## β-ZrF$_4$(100) with one ZrF$_4$ adunit, ligand transfer F* + Si(CH3)3(NMe2) → NMe2* + SiF(CH3)3, which hands NMe2 to the added Zr atom (originally bonded to 6 F), A = 1.54 nm² per surface cell
ωB97M-V//r2SCAN+rVV10 results
remark: not checked against measurements
E$_{ads}$ before reaction (negative = bound): -1.44 eV
ΔE$_{rxn}$ (separated reactants → separated products): -0.08 eV
ΔE$_{rxn}$ (separated reactants → adsorbed products, before desorption): -1.09 eV
E$_{des}$ of the gaseous product: 1.02 eV
overall reaction energy for the lowest-energy surface structure found, separated reactants to separated products: -0.27 eV

## gas-phase reaction ReCl$_5$ + HI → ReCl$_4$I + HCl
ωB97M-V//ωB97X-D3(BJ) (ωB97X-V for some structures) results
Eckart tunneling correction factor for the highest transition state at 100 °C: 1.4
Eckart tunneling correction factor for the highest transition state at 200 °C: 1.2
Eckart tunneling correction factor for the highest transition state at 300 °C: 1.2
Eckart tunneling correction factor for the highest transition state at 400 °C: 1.1

## (101) face of alpha-cristobalite SiO$_2$ carrying 4.9 hydroxyls per square nanometre as single silanols, C atom (in C6H18N3Zr; bonded to 2 H, N and C; one of 2 alike) of the adsorbed product of the step O-Zr(NEtMe)3* + NH3 → O-Zr(NH2)(NEtMe)2* + HNEtMe (earlier: Zr(NEtMe)4 binds at O-H and loses NEtMe as HNEtMe), at a coverage of 0.61/nm²
r2SCAN ΔSCF on r2SCAN+rVV10 geometries results
remark: not checked against measurements; the product may have lower forms
C 1s binding energy shift relative to the C bonded to 2 H, N and C in Zr(NEtMe)4 vapor: -0.09 eV
initial-state part of the C 1s shift (relative to C bonded to 2 H, N and C in gaseous Zr(NEtMe)4): 0.49 eV
final-state (screening) part of the C 1s shift (relative to C bonded to 2 H, N and C in gaseous Zr(NEtMe)4): -0.58 eV

## 5-layer WS$_2$ with stacking sequence AbA-BcB-AbA-BcB-CbC, anion positions in capital letters, lowest atomic plane first
rev-vdW-DF2 results
remark: not checked against measurements; this method probably binds layers somewhat too strongly
interlayer binding energy per unit area per interface: 22.63 meV Å⁻²

## the reaction H2O2* → 2 OH* on Rh(111) precovered with 1.9 (EtCp) per nm², 1.57 nm² cell
RPBE//rev-vdW-DF2 results
remark: any barrier to entering the layer is left out
transition-state level on the energy profile, with the gas-phase reactant as zero: 0.08 eV

## aqueous cleavage of the Si-O bond of Si(CH$_2$CH$_2$CF$_3$)(OH)$_2$-OSiH$_3$ (a cluster model of a low-k film or a silane's monolayer) by acid hydrolysis with H$_3$O⁺, 3 additional explicit water molecules, 1 M etchant, associative mechanism
ωB97M-V/C-PCM//B3LYP-D4 results
remark: this method missed its lab check; probably too high, as the hydronium must stay beside the bond
Gibbs energy change ΔG for forming the prereaction complex from the separated reactants at 25 °C: 43.8 kJ/mol
Gibbs activation energy ΔG‡ of TS1 measured from the separate reactants (2 H transfers with formation of the Si-O bond, 25 °C): 95.4 kJ/mol
Gibbs free energy of the intermediate (adduct) relative to the separated reactants at 25 °C: 83.0 kJ/mol
free energy of the second transition state (Si–O bond breaking and hydrogen transfer) with respect to the isolated reactants at 25 °C: 102.5 kJ/mol
Gibbs free energy of the product complex relative to the separated reactants at 25 °C: 58.0 kJ/mol

## Ti5Si3 [P63/mcm], interstitial N, under 1 bar of N2, if no compound forms
r2SCAN+rVV10 on rescaled r2SCAN geometries results
remark: not checked against measurements; beyond the dilute limit, so only a formal value
log10 of the equilibrium concentration of dissolved N in atoms per host atom at 100 °C: 49.8
log10 of the equilibrium concentration of dissolved N in atoms per host atom at 400 °C: 25.3
log10 of the equilibrium concentration of dissolved N in atoms per host atom at 800 °C: 14.0

## P21/c monoclinic phase of ZrO$_2$ with Mg dopants on 6.25% of cation sites and W co-dopants on 6.25%, zero stress, one Zr$_{28}$Mg$_2$W$_2$O$_{64}$ special quasirandom structure (SQS)
HSE06 on r2SCAN+rVV10 geometries results
remark: not checked against measurements
energy above the polar orthorhombic phase (Pca2_1): -54.8 meV per formula unit

## α-Al2O3 [R-3c], Ge on Al's site next to N on O's site, charge -1, spin 1/2, about C1 symmetry, nucleus: O with 3 Al at 1.79 to 1.91 Å, 2.39 Å from the atom with the most spin
DD-PBE0 on HSE06 geometries results
remark: this charge is never the stable one
isotropic hyperfine parameter a for ¹⁷O: -85.8 MHz
anisotropic part b of the ¹⁷O hyperfine interaction (A∥ = a$_{iso}$ + 2b): -14.2 MHz
¹⁷O NQCC: 2.78 MHz
spin-up minus spin-down electron count in the atom's Voronoi cell: 0.096 electrons

## gas-phase reaction CH2CCHCHCHCCH → CHCCHCCHCCH + H2
PBE0-D3(BJ) results
abs(ν$_{imag}$) at the TS: 1134 cm^-1
shortest C-H distance in the transition state (breaking bond): 1.575 Å
longest C-H distance in the transition state (breaking bond): 1.600 Å
length of the forming H-H bond at the TS: 0.918 Å

## cubic Y2O3 [Ia-3], Co on Y's site, on the Y site with 6 O neighbours at a mean 2.28 Å, net spin 3 μB at charge +1 and 4 μB at charge 0, in a metastable form at charge +1
DFT (r2SCAN) results
remark: the same atoms are lower as another defect; from an extrapolated curve; such values missed their lab check
ΔE$_{rel}$ at q = +1, initial geometry q = 0: 0.90 eV
Huang-Rhys parameter for charge state +1, from the relaxed geometry of charge state 0: 20

## gaseous AlH2(NEt2), name: (diethylamido)dihydridoaluminium
binary-encounter-Bethe (BEB) theory on G0W0 levels//ωB97X-D3(BJ) results
remark: not checked against measurements
electron-impact ionisation rate coefficient for Maxwellian electrons at kT = 2 eV: 4.8e-16 m³/s
electron-impact ionisation rate coefficient for Maxwellian electrons at kT = 3 eV: 3.9e-15 m³/s
electron-impact ionisation rate coefficient for Maxwellian electrons at kT = 5 eV: 2.5e-14 m³/s
electron-impact ionisation rate coefficient for Maxwellian electrons at kT = 10 eV: 1.3e-13 m³/s